Simulation summary

Crystal	System	Method	Remark	Activation barrier with respect to the separately adsorbed reactants [eV]
step in which adsorbed Al(CH3)2 and adsorbed TiF4 react to give adsorbed Al(CH3)2F and adsorbed TiF3 on Al-terminated Al3Ti(110)	-	r2SCAN+rVV10//rev-vdW-DF2	the same calculation in rev-vdW-DF2 missed its lab check; the saddle has no imaginary mode on a rigid slab	0.69
*CH3C(C)CH2 + *O → *CH3C(C)CH + *OH on Ru(0001)	-	RPBE//rev-vdW-DF2	-	1.49
reaction Mo(N(CH3)2)4* + O* → Mo(CH3NCH2)(N(CH3)2)3* + OH* on Mo(110) precovered with 9.1 O per nm²	1.75 nm² cell	r2SCAN+rVV10//rev-vdW-DF2	the same calculation in rev-vdW-DF2 missed its lab check on clean surfaces' barriers	1.24
*CH2C(O)CHC(CH)O + *O → *CH2C(O)CHC(C)O + *OH on Rh(211)	-	r2SCAN+rVV10//rev-vdW-DF2	the same calculation in rev-vdW-DF2 missed its lab check; the slab's lower magnetic state isn't used	1.51
reaction Al(CH3CH(CH2)CH3)* + H* → Al* + CH3CH(CH3)CH3* on Al-terminated θ-CuAl2(001)	-	optB88-vdW//rev-vdW-DF2	the same calculation in rev-vdW-DF2 missed its lab check; a lower minimum lies just before the saddle	1.33
reaction Ir(acac)2* + H* → Ir(acac)* + Hacac* on Al/Ir-terminated IrAl(110)	Hacac: acetylacetone (enol), acac: acetylacetonate	RPBE//rev-vdW-DF2	the barrier may be far too high, as the path may not begin at the reactant's lowest pose; DFT didn't follow the whole path	2.20
step in which adsorbed WCl6 and adsorbed SiI3 react to give adsorbed WCl5 and adsorbed SiClI3 on Si-terminated tetragonal WSi2(112)	-	optB88-vdW//rev-vdW-DF2	the same calculation in rev-vdW-DF2 missed its lab check; only an estimate, as no saddle converged; further bonds break past the saddle	1.20
reaction Si2H6* + Br* → SiH3SiH2* + HBr* on Si-terminated NbSi2(10-12)	-	r2SCAN+rVV10//rev-vdW-DF2	the same calculation in rev-vdW-DF2 missed its lab check	1.69
reaction MoO2Cl2* + Si* → MoO2Cl* + SiCl* on Si-terminated Mo3Si(110)	-	rev-vdW-DF2	this method missed its lab check; the barrier may be too low, as DFT didn't follow the whole path	0.83
reaction (MeCp)* + O* → cyclo[C(CH2)CHCHCHCH]* + OH* on Ir(211)	-	rev-vdW-DF2	this method missed its lab check	1.42
reaction NH3* + Br* → NH2* + HBr* on Si-terminated C54-TiSi2(111)	-	optB88-vdW//rev-vdW-DF2	the same calculation in rev-vdW-DF2 missed its lab check	1.09
*CH3C(C)CH3 + *O → *CH3C(C)CH2 + *OH on W(110)	-	r2SCAN+rVV10//rev-vdW-DF2	the same calculation in rev-vdW-DF2 missed its lab check	1.31
elementary step hfac* + NH3* → H(hfac)* + NH2* over Cu(111)	Hhfac: hexafluoroacetylacetone (enol), hfac: hexafluoroacetylacetonate	rev-vdW-DF2	this method missed its lab check; a lower minimum lies just before the saddle	0.82
protonation of adsorbed acac by H2O* to form Hacac* and OH* on Ni(111)	Hacac: acetylacetone (enol), acac: acetylacetonate	r2SCAN+rVV10//rev-vdW-DF2	the same calculation in rev-vdW-DF2 missed its lab check	0.21
the reaction CoCp(CO)2* + H* → Co(CO)2* + CpH* on Co/Si-terminated CoSi2(110)	-	r2SCAN+rVV10//rev-vdW-DF2	the same calculation in rev-vdW-DF2 missed its lab check; the saddle is only one stage's, and another may be higher; DFT didn't follow the whole path	0.91
reaction Ta(N(CH3)2)* + H* → Ta* + HN(CH3)2* on Si-terminated TaSi2(10-12)	-	r2SCAN+rVV10//rev-vdW-DF2	the same calculation in rev-vdW-DF2 missed its lab check; the saddle is only one stage's, and another may be higher; DFT didn't follow the whole path	2.11
*CH3CH(CH)NC(CH3)NCH(CH3)CH3 + *O → *CH3CH(CH)NC(CH3)NCH(CH2)CH3 + *OH on Co(0001)	-	optB88-vdW//rev-vdW-DF2	the same calculation in rev-vdW-DF2 missed its lab check	1.44
the reaction Al(CH3)2BrCl* + TiBr3* → Ti(CH3)Br3* + Al(CH3)BrCl* on Al-terminated γ-TiAl(110)	-	RPBE//rev-vdW-DF2	may include the slab's own magnetism; only an estimate, as no saddle converged; further bonds break past the saddle	1.22
NH3_ad + O_ad → NH2_ad + OH_ad on TaN(10-11) (ε phase, N-terminated)	-	RPBE//rev-vdW-DF2	-	1.00
surface reaction Al(C2H5)* + H* = Al* + C2H6* on the Al/Sc-terminated (111) facet of Al3Sc	-	rev-vdW-DF2	this method missed its lab check	1.92